DFT results

DFT (PBEsol) run on w-AlN:Gd with Gd at 8.33% of cation sites, relaxed lattice parameters and positions (zero stress), one Al44Gd4N48 SQS, no configurational averaging finished: ε⊥^S (static, E ⊥ c) = 9.09, static dielectric constant parallel to c at constant strain, ε∥^S = 11.00